Calculated properties

| crystal | symmetry | system | functional | result |
|---|---|---|---|---|
| RbBS$_{2}$ | R-3c | - | r²SCAN | bulk elastic modulus 16 GPa |
| CoSbAs | P2$_{1}$/c | - | r²SCAN | volumetric mass density 8.05 g cm⁻³; E$_{hull}$ (compound itself excluded from the hull) -11 meV/atom; cohesive energy 3.59 eV/atom |
| BaSi$_{6}$ON$_{8}$ | Imm2 | - | r²SCAN | shear modulus 110 GPa; Young's modulus 274 GPa |
| stannite Ag2CdGeSe4 | I-42m | (001) surface | r²SCAN+rVV10 | VBM depth below vacuum 5.26 eV |
| hexagonal MnNiGa | - | - | r²SCAN | shear modulus 67 GPa; Young's modulus 174 GPa |
| Ag2HgSnTe3S | Cm | - | r²SCAN+rVV10 | volumetric mass density 6.44 g cm⁻³; E$_{hull}$ (compound itself excluded from the hull) 46 meV/atom; cohesive energy 2.81 eV/atom |
| NaScSnO$_{4}$ | Pmc2$_{1}$ | - | r²SCAN | magnetization M 0.00 μB per atom |
| K$_{2}$Ga$_{2}$Sb$_{2}$O$_{7}$ | P-3m1 | - | r²SCAN | volumetric mass density 4.04 g cm⁻³; E$_{hull}$ (compound itself excluded from the hull) -29 meV/atom; cohesive energy 4.34 eV/atom |